First-principles data

Compound, Symmetry, System, Functional, Result
Ge₃SiO₈, "P2, monoclinic", shear strain of +1.5% between the [001] and [010] directions, DFT (PBE), nearest-neighbor distance averaged over all atoms 1.844 angstrom; distance from oxygen to the closest atom in its first coordination shell 1.794 angstrom; maximum first-shell bond length around oxygen 2.000 angstrom
ZnSnSSe, -, "2D sheet, lattice fixed to that of SnCdSSe", DFT (PBEsol), nearest-neighbor distance averaged over all atoms 2.420 angstrom; thickness excluding van der Waals radii 2.607 angstrom; average of the 3 shortest interatomic distances from the Zn site 2.352 angstrom
Na₆AsPSe₈, "P-4, tetragonal", "ε_biax = +1.5% in the (001) plane, all other strains zero", DFT (PBEsol), nearest-neighbor distance averaged over all atoms 2.552 angstrom; distance from phosphorus to the closest atom in its first coordination shell 2.233 angstrom; maximum first-shell bond length around phosphorus 2.233 angstrom
alpha-CsCl, Pm-3m, "+1% biaxial strain in the (111) plane, other dimensions held", DFT (PBEsol), nearest-neighbor distance averaged over all atoms 3.519 angstrom; distance from chlorine to the closest atom in its first coordination shell 3.519 angstrom; maximum first-shell bond length around chlorine 3.550 angstrom